Computed values

monoclinic Ba2 Ca1 Sr6(001) [C2/m, #12], d_slab = 11.9 Å
functional: r²SCAN+SOC
remark: doubtful: it includes the strain energy of another functional's geometry
surface energy γ: 0.42 J m⁻²

rhombohedral Mo4 Ta3(0001) [R-3m, #166], d_slab = 13.0 Å
functional: N12
remark: doubtful: it includes the strain energy of another functional's geometry
surface energy γ: 3.73 J m⁻²

orthorhombic S2 Sc3 Se1(100) [Immm, #71], d_slab = 5.5 Å
functional: DFT-r2SCAN
surface energy γ: 1.02 J m⁻²

trigonal Hg1 S3 Zn2(11-20) [P3m1, #156], d_slab = 5.8 Å
functional: r²SCAN+SOC
remark: doubtful: it includes the strain energy of another functional's geometry
surface energy γ: 0.42 J m⁻²